First-principles data

When C10H32CoN6O16S2 in P-1 is calculated with r²SCAN+U+rVV10, the mean electron effective mass is 8.20 electron masses.
We ran DFT (r2SCAN) on Na₃Y₃PdO₈ in #166 and found that its mean electron effective mass is 1.10 electron masses.
We ran DFT (r2SCAN) on AgInGe₂O₆ in #15 and found that its mean electron effective mass is 0.30 electron masses.
We ran DFT (r2SCAN) on Ca₆GaN₅ in #193 and found that its mean electron effective mass is 0.40 electron masses.